Task: estimate the LAK result for Ba8SiGeBr8 (P-1).
Answer: computed band gap 0.63 eV

Q: What does DFT-PBEsol give for the Hf4C2AsS (11-20) surface (P-6m2) (t_film = 8.4 Å)?
A: The surface energy is 2.46 J/m2.

Task: estimate the DFT (LDA) result for Se_{In} in zinc-blende InP (1/16 substitution) (remark: doubtful).
Answer: net spin moment of the cell 0.484 μB and largest spin moment on one atom 0.066 μB

Q: What does DFT-r2SCAN give for neutral Ga_{Hf} in Hf3Rh2NiGa3 (P31m) (27-site supercell)?
A: The mean outward shift of the defect site's first shell of neighbours is -0.038 Å and the largest shift of a host atom is 0.157 Å.

Q: What does DFT (LDA) give for the (10-11) surface of Ca4Ag2Ga (R-3m) (8.8 Å film)?
A: The work function is 2.02 eV.

Task: estimate the DFT-HSE06 result for the (010) surface of Ag3BrI2 (Imm2) (6.7 Å film) (remark: doubtful).
Answer: electron affinity 3.33 eV

Q: What does DFT-r2SCAN give for the Co3Ga (1 0 0) surface (I4/mmm) (t_film = 3.6 Å)?
A: The surface energy is 1.97 J/m2.

Q: What does DFT-PBEsol give for ordered Ba0.5Ca0.5Ni2Ge (P-6m2)?
A: The formation energy is -0.43 eV/atom.

Q: What does DFT-PBEsol give for K2Cd2SSe2 (C2/m)?
A: The elastic Debye temperature is 153.6 K.

Task: estimate the optB88-vdW result for the Sc2Pd2Ga (0 0 1) surface (Immm) (t_film = 11.5 Å).
Answer: computed band gap 0.00 eV

Q: What does DFT (LDA) give for a neutral O interstitial in TiSn2PtSe8 (P3m1) (36-atom cell, from the pure elements) (remark: doubtful: it includes the strain energy of another functional's geometry)?
A: The formation energy is -0.78 eV.

Task: estimate the SCAN+rVV10 result for Ga_{Mo} in Ba2NbMoO6 (Fm-3m) (1/4 substitution).
Answer: density of states within about 0.4 eV of the Fermi level 0.083 states/eV per atom, spin polarisation near the Fermi level 36.12 %, net spin moment of the cell 8.842 μB and largest spin moment on one atom 2.178 μB

Q: What does PBEsol+U give for TiVO4 (Pca21)?
A: The largest spin moment on one atom is 1.014 μB.

Q: What does r2SCAN+SOC give for neutral Mo_{Zn} in MoZn3 (Pm-3m) (32-site supercell)?
A: The density of states within about 0.4 eV of the Fermi level is 0.279 states/eV per atom.

Task: estimate the DFT-r2SCAN result for a (100)-oriented film of Co2PtNi3Al6 (~12 Å slab cut parallel to {102} of the tetragonal parent structure, with Cu occupying the outermost Co sites).
Answer: density of states within about 0.2 eV of the Fermi level 0.375 states/eV per atom, spin polarisation near the Fermi level -3.43 % and largest spin moment on one atom 0.963 μB

Task: estimate the DFT-PBEsol result for As_{S} (next to 4 Zn) in Mg3Zn4S2Se5 (R3m) (1/6 substitution).
Answer: substitution energy 2.33 eV

Q: What does DFT-HSE06 give for Cs substituting for Fr in FrVTe2 (C2/c) (12.5% Cs)?
A: The computed widest gap near the Fermi level is 0.580 eV, the computed gap between filled and empty levels is 0.580 eV, the net spin moment of the cell is 16 μB and the largest spin moment on one atom is 2.155 μB.

Task: estimate the TM result for Nb5Ir7 (Pmm2).
Answer: density of states within about 0.4 eV of the Fermi level 0.804 states/eV per atom

Q: What does DFT-r2SCAN give for the Sc2Cu2In (1 0 0) surface (P4/mbm) (t_film = 10.7 Å)?
A: The density of states within about 0.2 eV of the Fermi level is 0.875 states/eV per atom.

Task: estimate the DFT-r2SCAN result for a neutral vanadium-on-Ti antisite in Zr2Ti2VC5 (R-3m) (40-atom supercell, elemental reference states).
Answer: formation energy 1.11 eV

Task: estimate the DFT-HSE06 result for a (10-10)-oriented film of Ni2Zn2Ge (roughly 14 angstroms thick, using the ordered phase's crystallographic axes, outermost nickel atoms replaced by palladium).
Answer: density of states within about 0.2 eV of the Fermi level 0.333 states/eV per atom

Q: What does rev-vdW-DF2 give for AsP2S6 (P-31m)?
A: The density of states within about 0.4 eV of the Fermi level is 0.351 states/eV per atom, the shear modulus (Hill average) is 19.60 GPa, the Young's modulus (Hill average) is 50.58 GPa, the highest zone-centre vibration of the computed cell is 472.4 cm⁻¹, the energy of mixing from AsS2 and PS2 in the P-3m1 structure is -13.40 meV/atom and the Poisson's ratio (Hill average) is 0.290.

Q: What does GAM give for a neutral Zn vacancy in MgZnS2 (P-4m2) (under +1.5% of biaxial strain in the (001) plane, 32-atom cell)?
A: The computed widest gap near the Fermi level is 2.848 eV and the computed gap between filled and empty levels is 0.000 eV.

Q: What does r2SCAN+rVV10 give for the PbClBr (1 1 0) surface (Pnma) (t_film = 7.8 Å)?
A: The electron affinity is 3.27 eV.